Calculated properties

formula	space group	system	method	remark	result	experimental value
Sc6PtTe2	No. 189	-	HSE12	-	calculated band gap 0.00 eV	-
Sr2CaIr(010) surface	No. 62	9.7 Å thick	optB88-vdW	-	density of states within about 0.2 eV of the Fermi energy 0.369 states/eV per atom	-
MgN6	Fddd	-	DFT-r2SCAN	doubtful: the result may have an error that comes from the set-up or the analysis	incompressibility 15 GPa	-
In6P4SbAs	No. 21	-	GFN1-xTB (tight binding)	-	incompressibility 61 GPa	-
CdHg3S3Se	R3m	Bi substituting for Hg (next to 1 S and 3 Se), 1 in 12	DFT-r2SCAN	-	a 4.252 Å; unit-cell edge length c 42.08 Å; ⟨dNN⟩ (dopant site, 4-fold coordination) 2.800 Å; volume change per atom 2.280 %	-
Y2Al3Si2	No. 12	-	DFT (LDA)	doubtful: it includes the strain energy of another functional's geometry	enthalpy of formation -0.62 eV/atom	-
chalcopyrite AgInS2	-	Ag-site Ta, 1-in-10 replacement	AM05	doubtful: the moment doesn't fit the electron count, so bands are partly filled on this k-mesh	cell spin magnetic moment 1.258 μ_B; maximum local spin moment 0.562 μ_B	-
Sc2RuBi	No. 123	Sc-site Hf, 1-in-16 replacement	DFT-PBEsol	-	energy of substitution 0.41 eV	-
rhombohedral BaTiO3	R3m	Lu substituting for Ba, 1 in 9	SevenNet-0 (machine-learned potential)	-	energy of substitution -0.82 eV	-
TiMoSi3C5	No. 156	Mo-site In, 1-in-4 replacement	DFT-r2SCAN	-	a 3.146 Å; unit-cell edge length c 13.47 Å; ⟨dNN⟩ (dopant site, 4-fold coordination) 2.187 Å; volume change per atom 1.230 %	-
CrAsTe	No. 198	neutral As-on-Cr antisite defect, pure-element reservoirs, 24-atom supercell	r2SCAN+rVV10	doubtful: it includes the strain energy of another functional's geometry	formation enthalpy 1.53 eV	-
IrNiSe4	No. 12	neutral missing Se atom (next to 2 Ir and 1 Ni), 36-atom simulation cell	r2SCAN+rVV10	-	density of states within about 0.4 eV of the Fermi energy 0.407 states/eV per atom	-
CdI2	P-3m1	sheet, 4 layers	HSE06+D3	-	calculated band gap 3.31 eV	bulk CdI2 (phase not stated): band gap = 3.48 eV
CaPtH4(110) surface	No. 71	12.0 Å thick	DFT-HSE06	-	vertical distance between the film's topmost and bottommost nuclei 10.90 Å; min. internuclear distance 1.628 Å	-
PdAu3Cu2In3	P-62m	neutral B interstitial, 27-atom cell, from the pure elements	DFT-r2SCAN	doubtful	formation enthalpy 1.67 eV	-
MgZn6Se5Te2	R3m	Au substituting for Zn (site 2 of 6), 1 in 18	DFT-PBEsol	-	energy of substitution 1.27 eV	-